Calculated properties

Formula & Space group & Case & Functional & Minimum vertical separation between the two lowest conduction bands near the CBM (HSE06, up to 5 eV) [eV] \\
\hline
Mg3WO6 & P21/c & carriers: electrons & hybrid DFT (HSE06) & 0.02 \\
orthorhombic indium titanium oxide In2TiO5 & Pnma & carriers: electrons & hybrid DFT (HSE06) & 0.79 \\
triclinic In3SbSe6 & P-1 & - & hybrid DFT (HSE06) & 0.07 \\
rhombohedral CdGa4As4S & R3m & - & hybrid DFT (HSE06) & 0.28 \\